transition-state theory on r2SCAN+rVV10 predicts that methoxo(methyl)bis(methylcyclopentadienyl)hafnium adsorbed on amorphous SiO₂ with a surface F density of 4.1 nm⁻² (1.45 nm² supercell) (remark: not checked against measurements; one patch of a glass that a learned potential made; the adsorbed molecule has a nearly broken bond; the slab has a lower form) has a base-10 logarithm of the rate constant for desorption of the intact molecule in s⁻¹ at 150 °C of 12.2.